WSTe, two-dimensional (2D) nanosheet
functional: r2SCAN
electron affinity (EA): 3.82 eV

orthorhombic Rb2PdBrCl2I in Amm2, no. 38
functional: PET-MAD-S 1.6+D3(BJ) (machine-learned potential)
volume per atom: 34.2 Å3/atom

hexagonal LaHCl2 in P6_3/mmc, no. 194
functional: DD-r2SCANH
computed largest eigenvalue gap in the neighborhood of the Fermi level: 6.953 eV
computed highest occupied to lowest unoccupied eigenvalue gap: 6.953 eV

monoclinic La2NSeF(1 1 0) surface in C2/m, no. 12, 7.6 Å thin film
functional: LDA
remark: doubtful: the cells may differ in a second way, such as a distortion that only some of them made, so their differences needn't come from the stated change
IP: 3.70 eV

Sc3Si in Pnma, neutral Sc vacancy (3-fold site), 32-atom cell
functional: r2SCAN
mean radial displacement of the defect's first coordination shell (positive outward): -0.010 Å
max. displacement of host atoms: 0.218 Å

orthorhombic TeAsCl in Cmc2_1, no. 36
functional: rVV10
average electron effective mass: 0.21 mₑ

CdAl2SnO6 in R3, Na substituting for Cd, 1 in 7
functional: HSE06
computed largest eigenvalue gap in the neighborhood of the Fermi level: 3.844 eV
computed highest occupied to lowest unoccupied eigenvalue gap: 0.000 eV
maximum local spin moment: 0.040 Bohr magnetons

monoclinic In4AgAu7Bi2Sb2 in Cm, no. 8
functional: optB88-vdW
remark: doubtful: it includes the strain energy of another functional's geometry
mixing enthalpy with respect to Amm2 In2Au4BiSb and Amm2 In2Ag4BiSb: 1.275 meV per atom

Ga4NP3 in P3m1, (11-20) surface, 7.4 Å film
functional: r2SCAN
specific surface energy: 0.52 J/m^2

tetragonal Ni4AgAl5 in P4/mmm, no. 123, Ni_Ag^×, 40 atoms per supercell, pure elements as reference
functional: PBEsol
formation energy E_f: -0.64 eV

monoclinic SnGe2Si2(1 1 0) surface in C2/m, no. 12, 8.0-Å-thick slab passivated with hydrogen
functional: N12
remark: doubtful: it includes the strain energy of another functional's geometry
surface energy referenced to the bulk and molecular H2: 0.391 J/m^2

tetragonal Ca2Cu3ZnGe4 in P-4m2, no. 115, Ge_Cu^× (5-fold site), 30 atoms per supercell, pure elements as reference
functional: PBEsol
formation energy E_f: 0.47 eV

hexagonal MgCu2In in P6_3/mmc, no. 194, Au_Cu, 1/12 substitution
functional: r2SCAN
energy of substitution: -0.70 eV

ZrS2Br2, neutral S-on-Br antisite in a sheet, 30-atom cell, from the pure elements
functional: SevenNet-l3i5 (machine-learned potential)
formation energy E_f: 1.13 eV

Nb2Ru3In in P4/mmm, (110) surface, 6.7 Å film
functional: r2SCAN
N(E) within ~0.2 eV of E_F: 0.641 states/eV per atom

orthorhombic BaO8Cl2 in Fddd, no. 70, F_O (2-fold site), 1/32 substitution
functional: r2SCAN
unit-cell edge length a: 7.313 Å
lattice constant b: 11.81 Å
unit-cell parameter c: 14.43 Å
mean dopant–nearest-neighbour distance: 2.130 Å
volume change per atom: 1.596 %

orthorhombic TlCuHfS3 in Cmcm, no. 63, P_S (3-fold site), 1/18 substitution
functional: PET-OMat-S (machine-learned potential)
energy of substitution: 1.81 eV

Y6ScInN8 in P2/m, La substituting for Y (site 1 of 4), 1 in 12
functional: TASK
computed largest eigenvalue gap in the neighborhood of the Fermi level: 1.433 eV
computed highest occupied to lowest unoccupied eigenvalue gap: 1.433 eV

orthorhombic Ca3Mg2In3(0 1 0) surface in Immm, no. 71, 4.9 Å thin film
functional: HSE06
computed energy gap: 0.00 eV

tetragonal BeZn3Te4(1 0 0) surface in I-42m, no. 121, 6.0 Å thin film
functional: PBEsol
electron affinity (EA): 4.50 eV

tetragonal PtAu5Ag4(1 0 1) surface in P4/mmm, no. 123, 11.3 Å thin film
functional: PET-OMat-S (machine-learned potential)
specific surface energy: 0.96 J/m^2

monoclinic La2Ni2Ga in C2/c, no. 15, Cd_Ga, 1/6 substitution
functional: r2SCAN
N(E) within ~0.4 eV of E_F: 0.712 states/eV per atom

rhombohedral La8As3PS4 in R-3m, no. 166, H_i^×, 32 atoms per supercell, pure elements as reference
functional: HSE06
remark: doubtful: it includes the strain energy of another functional's geometry
formation energy E_f: 0.23 eV

orthorhombic MgCu2SiSe4 in Pmn2_1, no. 31, Ca_Mg, 1/8 substitution
functional: HSE06
computed largest eigenvalue gap in the neighborhood of the Fermi level: 2.149 eV
computed highest occupied to lowest unoccupied eigenvalue gap: 2.149 eV

orthorhombic W2MoVTe8 in Pmm2, no. 25, Ga_W (site 1 of 2), 1/4 substitution
functional: HSE06
net μ_spin per cell: 2.995 Bohr magnetons
maximum local spin moment: 1.878 Bohr magnetons

BaZrO3 in I4/mcm, Na substituting for Zr, 1 in 8
functional: r2SCAN
unit-cell edge length a: 5.960 Å
unit-cell parameter c: 8.465 Å
average nearest-neighbor distance at the 6-coordinate dopant site: 2.226 Å
volume change per atom: 1.141 %

hexagonal Ti4RuAlN2(11-20) surface in P-6m2, no. 187, 4.4 Å thin film
functional: PBEsol
E_vac − E_F: 3.75 eV

LaTaN2O in Pmc21
functional: optB88-vdW
remark: doubtful: it includes the strain energy of another functional's geometry
E_f: -2.43 eV per atom

Mo2RuNi in P4/mmm, Cu substituting for Ni, 1 in 8
functional: r2SCAN
unit-cell edge length a: 3.788 Å
unit-cell parameter c: 3.831 Å
average nearest-neighbor distance at the 12-coordinate dopant site: 2.703 Å
volume change per atom: 0.265 %

YHBrI, V_Y^× in a sheet, 36 atoms per supercell, pure elements as reference
functional: r2SCAN
formation energy E_f: 9.88 eV

hexagonal Ti3Ir2Ga3 in P-62m, no. 189, Ga_Ti^×, periodic cell with 24 atoms
functional: PBEsol
N(E) within ~0.4 eV of E_F: 0.516 states/eV per atom

tetragonal Ti2TaNbC4(1 1 0) surface in P4mm, no. 99, 4.4 Å thin film
functional: HSE06
computed energy gap: 0.00 eV